Formula; Case; Theory; Remark; Result
amorphous In-Ga-Zn oxide (In:Ga:Zn = 4:1:1); O atom (bonded to 3 In at 2.07 to 2.11 Å), defect-free, quenched sample 1; r2SCAN with semicore states; "such values missed their lab check; a learned potential made the glass"; ¹⁷O quadrupolar coupling constant C_Q 5.06 MHz
amorphous indium-zinc oxide (1:5 In:Zn); O atom (bonded to 1 In and 3 Zn at 1.91 to 2.16 Å), defect-free, quenched sample 1; HSE06 on r2SCAN geometries; "such values missed their lab check; a learned potential made the glass"; ¹⁷O quadrupolar coupling constant C_Q 2.63 MHz
a-InGaZnO4 (low density, 5.53 g/cc); "O atom (bonded to 2 Ga and 1 Zn; 3.33 Å from the defect) at interstitial H (charge -1; as a hydroxyl; nearest metals Zn at 2.6 Å, In at 2.8 Å, Ga at 2.9 Å, Ga at 2.9 Å and In at 3.1 Å)"; LAK on r2SCAN geometries; "such values missed their lab check; a learned potential made the glass; it may ionize in a larger cell; metals trap two of the electrons, and in HSE06 such forms are almost never as stable as charge +1"; ¹⁷O quadrupolar coupling constant C_Q 4.47 MHz
amorphous In-Ga-Zn oxide (In:Ga:Zn = 2:1:3); "O atom (bonded to 2 In and 1 Ga; 3.91 Å from the defect) at interstitial H (charge -1; as H on metal; nearest metals Zn at 1.7 Å, In at 2.0 Å, Zn at 3.0 Å, In at 3.0 Å and Zn at 3.5 Å)"; LAK on r2SCAN geometries; "such values missed their lab check; a learned potential made the glass; usually not the lowest form at this charge"; ¹⁷O quadrupolar coupling constant C_Q 4.47 MHz
amorphous gallium-zinc oxide (1:5 Ga:Zn); "O atom (bonded to 1 Ga and 2 Zn; 2.98 Å from the defect) at interstitial H (charge +1; as a hydroxyl; nearest metals Zn at 2.3 Å, Zn at 2.4 Å, Zn at 2.5 Å, Zn at 2.7 Å and Zn at 3.0 Å)"; LAK on r2SCAN geometries; "such values missed their lab check; a learned potential made the glass"; ¹⁷O quadrupolar coupling constant C_Q 3.37 MHz
amorphous indium-zinc oxide (1:3 In:Zn); "O atom (bonded to 2 In and 2 Zn; 3.20 Å from the defect) at an O vacancy (charge 0; the missing O was bonded to 1 In and 3 Zn; nearest metals Zn at 1.7 Å, In at 1.9 Å, Zn at 2.1 Å, Zn at 2.4 Å and Zn at 3.2 Å)"; LAK on r2SCAN geometries; "such values missed their lab check; a learned potential made the glass; it may ionize in a larger cell"; ¹⁷O quadrupolar coupling constant C_Q 1.36 MHz
amorphous indium gallium zinc oxide with an atomic ratio of In:Ga:Zn = 3:1:2; O atom (bonded to 1 In, 2 Ga and 1 Zn at 1.85 to 2.36 Å), defect-free, quenched sample 6; r²SCAN; "such values missed their lab check; a learned potential made the glass"; "¹⁷O quadrupolar coupling constant C_Q -2.69 MHz; quadrupolar asymmetry parameter η_Q 0.57"
amorphous indium gallium zinc oxide with an atomic ratio of In:Ga:Zn = 2:1:1; "O atom (bonded to 2 In, 1 Ga and 1 Zn; 3.95 Å from the defect) at an O vacancy holding one H (charge -1; as H on metal; the missing O was bonded to 1 In, 1 Ga and 2 Zn; nearest metals In at 1.8 Å, Zn at 2.0 Å, Zn at 2.3 Å, Ga at 2.7 Å and Ga at 3.5 Å)"; r²SCAN; "such values missed their lab check; a learned potential made the glass; it may ionize in a larger cell; metals trap two of the electrons, and in HSE06 such forms are almost never as stable as charge +1; the sign means little, as η is near 1"; "¹⁷O quadrupolar coupling constant C_Q 0.62 MHz; quadrupolar asymmetry parameter η_Q 0.95"
amorphous indium gallium zinc oxide with an atomic ratio of In:Ga:Zn = 5:1:3; "O atom (bonded to 2 In, 1 Ga and 1 Zn; 2.94 Å from the defect) at an O vacancy holding one H (charge +1; as H on metal; the missing O was bonded to 1 Ga and 2 Zn; nearest metals Ga at 1.8 Å, Zn at 2.0 Å, Zn at 2.3 Å, Zn at 2.9 Å and Zn at 3.2 Å)"; HSE06 on r2SCAN geometries; "such values missed their lab check; a learned potential made the glass"; ¹⁷O quadrupolar coupling constant C_Q 2.15 MHz
amorphous indium gallium zinc oxide with an atomic ratio of In:Ga:Zn = 4:2:3; "O atom (bonded to 2 In and 1 Ga; 3.23 Å from the defect) at an O vacancy holding two H (charge 0; as two H on metals; the missing O was bonded to 4 In; nearest metals In at 2.1 Å, In at 2.2 Å, In at 2.6 Å, In at 2.6 Å and In at 3.3 Å)"; LAK on r2SCAN geometries; "such values missed their lab check; a learned potential made the glass"; ¹⁷O quadrupolar coupling constant C_Q 4.97 MHz
amorphous indium gallium zinc oxide with an atomic ratio of In:Ga:Zn = 1:3:6; "O atom (bonded to 2 Ga and 1 Zn; 3.16 Å from the defect) at an O vacancy (charge +2; the missing O was bonded to 1 In, 1 Ga and 1 Zn; nearest metals Ga at 2.3 Å, Zn at 2.4 Å, In at 2.5 Å, Ga at 2.7 Å and Zn at 3.2 Å)"; LAK on r2SCAN geometries; "such values missed their lab check; a learned potential made the glass"; ¹⁷O quadrupolar coupling constant C_Q 4.37 MHz
amorphous indium-gallium oxide (1:1 In:Ga); "O atom (bonded to 3 In and 1 Ga; 3.41 Å from the defect) at interstitial H (charge -1; as a hydroxyl; nearest metals In at 2.7 Å, In at 2.7 Å, Ga at 2.9 Å, In at 3.0 Å and In at 3.0 Å)"; LAK on r2SCAN geometries; "such values missed their lab check; a learned potential made the glass; metals trap two of the electrons, and in HSE06 such forms are almost never as stable as charge +1"; ¹⁷O quadrupolar coupling constant C_Q -1.64 MHz
amorphous Ga2O3; O atom (bonded to 3 Ga at 1.80 to 2.14 Å) (the lower in coupling of 2 such), defect-free, quenched sample 4; LAK on r2SCAN geometries; "such values missed their lab check; a learned potential made the glass"; ¹⁷O quadrupolar coupling constant C_Q 4.66 MHz
amorphous gallium-zinc oxide (5:1 Ga:Zn); "O atom (bonded to 3 Ga; 2.83 Å from the defect) at an O vacancy holding one H (charge -1; as H on metal; the missing O was bonded to 3 Ga; nearest metals Ga at 1.6 Å, Ga at 1.8 Å, Ga at 2.1 Å, Ga at 3.4 Å and Ga at 3.4 Å)"; HSE06 on r2SCAN geometries; "such values missed their lab check; a learned potential made the glass; metals trap two of the electrons, and in HSE06 such forms are almost never as stable as charge +1"; ¹⁷O quadrupolar coupling constant C_Q 5.36 MHz
amorphous In-Ga oxide (In:Ga = 1:2); "O atom (bonded to 2 In and 1 Ga; to 2 In and 2 Ga without the defect; 2.21 Å from the defect) at an O vacancy (charge +2; the missing O was bonded to 1 In and 2 Ga; nearest metals Ga at 1.8 Å, Ga at 2.2 Å, In at 2.7 Å, Ga at 3.5 Å and Ga at 3.5 Å)"; LAK on r2SCAN geometries; "such values missed their lab check; a learned potential made the glass; includes a lasting rearrangement of the glass"; ¹⁷O quadrupolar coupling constant C_Q -4.22 MHz
amorphous indium gallium zinc oxide with an atomic ratio of In:Ga:Zn = 5:1:6; O atom (bonded to 3 In and 1 Zn at 2.06 to 2.27 Å), defect-free, quenched sample 1; HSE06 on r2SCAN geometries; "such values missed their lab check; a learned potential made the glass"; ¹⁷O quadrupolar coupling constant C_Q -1.23 MHz
amorphous indium gallium zinc oxide with an atomic ratio of In:Ga:Zn = 10:1:1; "O atom (bonded to 4 In; 3.93 Å from the defect) at interstitial H (charge +1; as a hydroxyl; nearest metals In at 2.5 Å, In at 2.7 Å, Ga at 2.7 Å, In at 2.8 Å and In at 2.9 Å)"; r²SCAN; "such values missed their lab check; a learned potential made the glass; includes a lasting rearrangement of the glass"; "¹⁷O quadrupolar coupling constant C_Q 1.64 MHz; quadrupolar asymmetry parameter η_Q 0.86"
amorphous In-Ga-Zn oxide (In:Ga:Zn = 2:2:1); "O atom (bonded to 1 In, 1 Ga and 2 Zn; 3.92 Å from the defect) at interstitial H (charge +1; as a hydroxyl; nearest metals Ga at 2.3 Å, Zn at 2.6 Å, Ga at 2.9 Å, In at 3.1 Å and Ga at 3.2 Å)"; r²SCAN; "such values missed their lab check; a learned potential made the glass; includes a lasting rearrangement of the glass"; "¹⁷O quadrupolar coupling constant C_Q 2.03 MHz; quadrupolar asymmetry parameter η_Q 0.48"
amorphous indium-gallium oxide (3:1 In:Ga); "O atom (bonded to 2 In and 1 Ga; 3.28 Å from the defect) at an O vacancy holding one H (charge +1; as H on metal; the missing O was bonded to 1 In and 2 Ga; nearest metals Ga at 2.1 Å, In at 2.3 Å, Ga at 2.7 Å, Ga at 3.3 Å and In at 3.5 Å)"; HSE06 on r2SCAN geometries; "such values missed their lab check; a learned potential made the glass"; ¹⁷O quadrupolar coupling constant C_Q 6.46 MHz
amorphous indium gallium zinc oxide with an atomic ratio of In:Ga:Zn = 1:2:1; "O atom (bonded to 2 In and 1 Ga; to 3 In and 1 Ga without the defect; 2.20 Å from the defect) at an O vacancy (charge +2; the missing O was bonded to 3 In; nearest metals In at 2.3 Å, In at 2.5 Å, In at 2.7 Å, Ga at 3.3 Å and Ga at 3.9 Å)"; HSE06 on r2SCAN geometries; "such values missed their lab check; a learned potential made the glass"; ¹⁷O quadrupolar coupling constant C_Q 5.87 MHz
amorphous indium gallium zinc oxide with an atomic ratio of In:Ga:Zn = 1:3:2; "O atom (bonded to 1 In, 1 Ga and 1 Zn; 3.29 Å from the defect) at an O vacancy holding one H (charge +1; as H on metal; the missing O was bonded to 1 In and 2 Ga; nearest metals Ga at 1.9 Å, Ga at 1.9 Å, In at 2.7 Å, Zn at 3.4 Å and In at 3.5 Å)"; HSE06 on r2SCAN geometries; "such values missed their lab check; a learned potential made the glass"; ¹⁷O quadrupolar coupling constant C_Q -3.10 MHz
amorphous indium-zinc oxide (1:1 In:Zn); "O atom (bonded to 4 In; 3.47 Å from the defect) at an O vacancy (charge 0; the missing O was bonded to 3 In; nearest metals In at 1.8 Å, In at 1.9 Å, In at 2.7 Å, Zn at 3.0 Å and Zn at 3.3 Å)"; LAK on r2SCAN geometries; "such values missed their lab check; a learned potential made the glass"; ¹⁷O quadrupolar coupling constant C_Q -1.88 MHz
amorphous In-Ga-Zn oxide (In:Ga:Zn = 3:1:1); "O atom (bonded to 3 In and 1 Ga; 2.97 Å from the defect) at an O vacancy holding one H (charge +1; as H on metal; the missing O was bonded to 2 In and 1 Ga; nearest metals Ga at 1.6 Å, In at 2.2 Å, In at 2.6 Å, In at 3.2 Å and In at 3.6 Å)"; LAK on r2SCAN geometries; "such values missed their lab check; a learned potential made the glass"; ¹⁷O quadrupolar coupling constant C_Q -1.78 MHz
amorphous gallium-zinc oxide (2:1 Ga:Zn); "O atom (neighbours Ga at 1.89 Å (which has 4 O), Ga at 1.91 Å (4 O), Ga at 1.96 Å (5 O); 2.47 Å from the defect) at an O vacancy (charge +2; the missing O was bonded to 3 Ga; nearest metals Ga at 2.2 Å, Ga at 2.2 Å, Ga at 2.8 Å, Ga at 3.3 Å and Zn at 3.4 Å)"; r²SCAN; "such values missed their lab check; a learned potential made the glass; includes a lasting rearrangement of the glass; the sign means little, as η is near 1"; "¹⁷O quadrupolar coupling constant C_Q 5.23 MHz; quadrupolar asymmetry parameter η_Q 0.85"